DFT results

Formula & Case & Method & Remark & log10 uptake-rate ratio, Cu(111) over SiO₂, at 150 °C (lower bound) & log10 uptake-rate ratio, Cu(111) over SiO₂, at 250 °C (lower bound) & Upper end of the range of log10(rate on Cu(111) / rate on SiO₂) for uptake at 150 °C & Upper end of the range of log10(rate on Cu(111) / rate on SiO₂) for uptake at 250 °C \\
\hline
bare Cu(111) surface relative to amorphous SiO₂ with 4.1 OH nm⁻² & initial uptake of (cyclopentadienyl)tris(dimethylamido)hafnium after the inhibitor methanesulfonic acid (100 Pa; a full layer wherever it stays), P_prec = 10 Pa & transition-state theory on r²SCAN+rVV10 (no better than guessing on published processes) & this method missed its lab check on sticking probabilities; first steps on ideal surfaces, not a film's selectivity; one patch of a glass that a learned potential made; the limits are for a further step that takes 1 s or no time; the slab has a lower form; this approach missed its lab check on selectivity; uptake on Cu(111) is rough; uptake on SiO2 is rough & -0.7 & -0.1 & 9.6 & 8.2 \\